aqueous conversion of [Ta(C4H3O6)(OH)4]²⁻ (distorted octahedral, singlet, ligand bound by 1 alcohol O and 1 carboxyl O, protonated at alcohol O) to [TaO(C4H3O6)(OH)2]²⁻ (octahedral, singlet, ligand bound by 1 alcohol O and 2 carboxyl O, protonated at alcohol O), balanced by liquid water; ligand, in any protonation state: L-tartrate
functional: ωB97M-V/SMD//B3LYP-D4 with no outer waters
remark: not checked against measurements
standard Gibbs energy change at 25 °C: -9.4 kJ/mol

amorphous In-Ga-Zn oxide (In:Ga:Zn = 1:3:2), O atom (neighbours Zn at 1.93 Å (which has 5 O), Ga at 1.94 Å (3 O), Zn at 2.10 Å (4 O), Zn at 2.10 Å (4 O); 3.27 Å from the defect) at an O vacancy (charge 0; the missing O was bonded to 2 Ga and 2 Zn; nearest metals Zn at 1.5 Å, Ga at 1.5 Å, Zn at 2.3 Å, Ga at 2.3 Å and Ga at 3.5 Å)
functional: HSE06 on r2SCAN geometries
remark: such values missed their lab check; a learned potential made the glass
quadrupole coupling C_Q of ¹⁷O: 2.95 MHz
field-gradient asymmetry η: 0.55

RuAl (Pm-3m), Bi migration by the vacancy mechanism, on Al's site, paired with a vacancy of Al
functional: optB86b-vdW on r2SCAN geometries
remark: not checked against measurements; a structure wasn't relaxed in its final electronic state; the vacancy wasn't relaxed in its final electronic state; in the lowest pair an atom of Ru has filled the Al vacancy and left its own site empty
solute-vacancy binding energy (positive if they attract): 0.57 eV

HI on Cp-precovered Ir(111) (1.9 Cp/nm²), 1.61 nm² cell
functional: r2SCAN+rVV10//rev-vdW-DF2
remark: the same calculation in rev-vdW-DF2 missed its lab check on clean surfaces; the layer rearranges into a lower form than its reference
adsorption energy (negative if bound): -0.55 eV

decomposition of chemisorbed or physisorbed Hf(NH2)F3 to surface-bound Hf(NH2)F2 and F on Hf/N-terminated HfN(100)
functional: harmonic transition-state theory on rev-vdW-DF2
remark: this method missed its lab check on barriers
log10 of the forward rate constant in s⁻¹ (200 °C): -0.5
log10 of the forward rate constant in s⁻¹ (300 °C): 1.9
log10 of the forward rate constant in s⁻¹ (400 °C): 3.6
log10 of the backward rate constant in s⁻¹ (300 °C, per site at unit coverages): 5.9

ordered AlSb0.125As0.875 (F-43m, No. 216), Ti_{Al}, an ordered alloy, on the 16e site with 4 As neighbours at a mean 2.48 Å
functional: HSE06
remark: this method missed its lab check on levels
emission width at 300 K (electron capture at charge +1): 0.24 eV

Si2N2O (Cmc21), sinoite structure, axes c < b < a, in shear on (001) along [110], other stresses relaxed
functional: r2SCAN
strain normal to the plane (at 1.4% shear strain): 0.0 %
strain normal to the plane (at 3.5% shear strain): 0.0 %
strain normal to the plane (at 7% shear strain): -0.1 %
strain normal to the plane (at 10.5% shear strain): -0.2 %
strain normal to the plane (at 14% shear strain): -0.4 %
strain normal to the plane (at 17.5% shear strain): -0.6 %

B-O bond-breaking step in the etching of borosilicate glass by aqueous HF + H3O⁺ (cluster model B(OH)F-OSi(OH)3), 3 further explicit waters, etchant at 1 mol/L, its parts already together, associative path
functional: LC-ωPBE-D3(BJ)/SMD//B3LYP-D4
remark: this method missed its lab check
Gibbs energy of the reactant complex relative to the separated reactants (25 °C): 20.5 kJ/mol

hydrogenated amorphous silicon, with 10% H (modelled as H12Si108), reaction Si-H + H2S → Si-SH + H2 of one molecule with one Si-H bond, at one 1.49 Å bond picked for a low transition state, with the attacked Si bonded to 1 H and 3 Si, and the leaving H to 1 Si, at the transition state
functional: r2SCAN+rVV10
remark: a learned potential made the glass; other bonds change too
imaginary wavenumber with the rest of the glass held still: 444 cm-1
distance from the attacked Si to the leaving H: 2.09 Å
distance from the attacked Si to the molecule's S: 3.15 Å
distance from the molecule's S to the transferred H: 2.23 Å
distance from the leaving H to the transferred H: 0.79 Å

V2AlC (P6_3/mmc, No. 194), Zn_{Al}
functional: r2SCAN
magnetic moment of Zn: 0 μB
relaxation volume: -0.2 Å³
shortest Zn-V distance: 2.73 Å
shortest Zn-Al distance: 2.86 Å

bixbyite Y2O3, Al_{Y}-Al_{Y}, charge 0, C1 symmetry, local vibrational mode: the highest of 3, mainly a stretch of O-Al
functional: r2SCAN
remark: the structure may be metastable in r2SCAN
share of the mode's kinetic energy (on an O 1.82 Å from the defect's Al): 0.31
share of the mode's kinetic energy (on the defect's Al with the shorter distance to its nearest O): 0.16
share of the mode's kinetic energy (on a nearby O): 0.12
share of the mode's kinetic energy (on an O 1.86 Å from the defect's Al): 0.07
share of the mode's kinetic energy (on an O 1.85 Å from the defect's Al): 0.04
share of the mode's kinetic energy (on the defect's Al with the longer distance to its nearest O): 0.02

gaseous RuCp(dmpd), name: (cyclopentadienyl)(2,4-dimethylpentadienyl)ruthenium
functional: G0W0@ωB97X-D3(BJ)//ωB97X-D3(BJ)
remark: not checked against measurements
binding energy of occupied level 19 (counted from the highest, with levels of like energy grouped): 16.9 eV
binding energy of occupied level 20 (counted from the highest, with levels of like energy grouped): 17.5 eV
binding energy of occupied level 21 (counted from the highest, with levels of like energy grouped): 17.9 eV
binding energy of occupied level 22 (counted from the highest, with levels of like energy grouped): 18.5 eV
binding energy of occupied level 23 (counted from the highest, with levels of like energy grouped): 21.6 eV
binding energy of occupied level 24 (counted from the highest, with levels of like energy grouped): 22.3 eV

Y_i in a-Si:H ([H] = 10 at.%), Fermi level at mid-gap
functional: HSE06 on r2SCAN geometries
remark: not checked against measurements; a learned potential made the glass
most stable charge state: 1 e

gas-phase silylation Ti(CH3)2Cp2 + SiH4 → Ti(SiH3)(CH3)2Cp + CpH
functional: PBE0-D3(BJ)//ωB97X-D3(BJ)
remark: not checked against measurements; part of the path wasn't followed, so the barrier may be higher
activation enthalpy at 298 K (from separated reactants, singlet path): 189.2 kJ/mol

clean (010)-oriented β-Ga2O3 surface, etch step *Ga + *OH + HBr(g) → *Ga-Br + H2O(g) (HBr turning OH into H2O; once the site has reacted with 1 HBr), 1.37 nm² cell
functional: r2SCAN+rVV10
remark: not checked against measurements; a barrierless path may exist; the barrier may be largely the molecule's release from another site; the surface is metastable, as it has a lower form
activation barrier (from the adsorbed state): 0.51 eV
transition-state energy (relative to the separated reactants): -0.19 eV
reverse barrier (from the adsorbed products): 1.28 eV

Pt2Al3 (P-3m1, No. 164), free-standing (01-12) nanofilm (thickness 1.06 nm), 15 atomic layers, 300 K, current along [01-1-1]
functional: PBEsol + non-self-consistent spin-orbit coupling on rescaled r2SCAN geometries
remark: not checked against measurements
ballistic conductance per width: 2.95 G₀/nm
ballistic conductance per cross-sectional area: 0.216 ×10¹⁵ S/m²
ratio to the bulk's ballistic conductance per area: 0.507
ratio to the bulk's conductivity (at the same constant relaxation time): 0.206

free-standing ZrO2 slab (parent phase: polar orthorhombic Pca21, orientation: (011), cation layers: 8), polar axis c, with 3 H2O taken up on each face and 1 × (H⁺ taken off on the positive face and H⁺ added on the negative face) per 38 Å² cell
functional: PBEsol on r2SCAN+rVV10 geometries
remark: not checked against measurements; some molecules are loosely bound and turn easily; sensitive to the arrangement of H
vacuum level at the polarization's positive face minus that at its negative face: -0.74 eV

amorphous In-Ga mixed oxide with a molar In-to-Ga ratio of 2:1, O atom (bonded to 2 In and 2 Ga; to 1 In and 2 Ga without the defect; 2.46 Å from the defect) at interstitial H (charge -1; as a hydroxyl; nearest metals Ga at 2.3 Å, Ga at 2.4 Å, In at 2.6 Å, In at 2.8 Å and Ga at 3.0 Å)
functional: HSE06 on r2SCAN geometries
remark: such values missed their lab check; a learned potential made the glass; it may ionize in a larger cell; metals trap two of the electrons, and in HSE06 such forms are almost never as stable as charge +1; includes a lasting rearrangement of the glass
quadrupole coupling C_Q of ¹⁷O: 4.22 MHz

NbCl4F + HF → NbCl3F2 + HCl (gas-phase protonolysis)
functional: ωB97X-D3(BJ)
activation entropy at 298 K and 1 bar (from separated reactants, singlet path): -138.5 J/(mol K)
zero-point contribution to the activation enthalpy (from separated reactants, singlet path): -3.2 kJ/mol

α-cristobalite SiO2(101) with a single-silanol density of 4.9 nm⁻², reaction O-H* + Al(acac)3 → O-Al(acac)2* + Hacac (first ligand exchange), 1.63 nm² cell
functional: RPBE//r2SCAN+rVV10
remark: not checked against measurements
adsorption energy before reaction (negative if bound): 0.23 eV
reaction energy (from the separated reactants to the separated products): 0.22 eV
reaction energy (from the separated reactants to the adsorbed products, before desorption): 0.77 eV
desorption energy of the gaseous product: -0.54 eV

wurtzite GaN (P63mc), Sc on Ga's site next to a vacancy of Ga, in its lowest form at each charge
functional: DD-r2SCAN
remark: the spin is unsure; not checked against measurements
transition level above valence band (0/-1): 1.60 eV
pressure coefficient of the transition level's height above the valence band (0/-1): -5 meV/GPa
pressure coefficient of the transition level's depth below the conduction band (0/-1): 43 meV/GPa

diamond cubic Si (Fd-3m, No. 227), Zn_{Si}-As_{Si}, net spin 1 μB at charge 0 and 0 μB at charge -1
functional: r2SCAN
remark: less sure for a partly filled level; depends on the cell's size
mass-weighted displacement ΔQ between the charge states (0/-1): 0.64 amu^½ Å
largest displacement of an atom between the charge states (0/-1): 0.03 Å

a-InGaZnO (In:Ga:Zn = 2:1:3), Zn atom (bonded to 5 O; 3.81 Å from the defect) at an O vacancy holding one H (charge +1; as H on metal; the missing O was bonded to 1 In, 1 Ga and 1 Zn; nearest metals Zn at 1.9 Å, In at 2.2 Å, In at 3.0 Å, Zn at 3.1 Å and Zn at 3.1 Å)
functional: r2SCAN
remark: such values missed their lab check; a learned potential made the glass; includes a lasting rearrangement of the glass
quadrupole coupling C_Q of ⁶⁷Zn: -11.3 MHz
field-gradient asymmetry η: 0.63

NiSi (Pnma, No. 62), K diffusion via vacancies, on Si's site, paired with a vacancy of Si, axes b < a < c
functional: PBEsol on r2SCAN geometries
remark: not checked against measurements; the host rearranges differently round the pair and the lone vacancy
solute-vacancy binding energy (positive if they attract): 0.91 eV